Simulation summary

- Fe4O5 (Cmcm): GGA-PBE (remark: not the ground state) heat of formation -1.01 eV atom⁻¹
- cubic LaAlO3 (Pm-3m), +1.6% uniaxial strain along [111], other dimensions held: SCAN strain energy 3.626 meV atom⁻¹, uniaxial tensile stress (negative in compression) 6.615 GPa
- Al2NP (P3m1): PW91 (remark: doubtful: it includes the strain energy of another functional's geometry) heat of formation -0.82 eV atom⁻¹
- orthorhombic FePtPdNi (Pmmm): GGA-PBEsol total magnetic moment per atom 1.18 Bohr magnetons per atom
- cubic Ca3Cd (Fm-3m): DFT-LDA volume 29.3 A^3/atom
- rhombohedral ordered In0.5Al0.5N (R3m): GGA-PBEsol (remark: doubtful: it includes the strain energy of another functional's geometry) heat of formation -0.65 eV atom⁻¹
- orthorhombic Ta2Ru3Al3 (Pmmm): PBE+rVV10L volume 15.1 A^3/atom
- monoclinic CdHg4ZnSe6 (Cm): Stillinger-Weber (force field) lowest ω_opt(Γ) (< 0 if imaginary) 52.03 cm-1
- tetragonal RbCdSb (P4/nmm): PET-OMAD-S+D3(BJ) (machine-learned potential) volume 30.6 A^3/atom
- trigonal AuCuSnBi (P3m1), -1% biaxial strain in the (11-20) plane: SevenNet-l3i5 (machine-learned potential) lowest ω_opt(Γ) (< 0 if imaginary) 49.97 cm-1
- rhombohedral InGa2AlAs4 (R3m), -3% uniaxial strain along [0001]: PBE+D4 calculated electronic band gap 0.33 eV
- rock-salt TiC (Fm-3m): rev-vdW-DF2 electronic density of states near the Fermi level (within about 0.2 eV) 0.147 states/eV per atom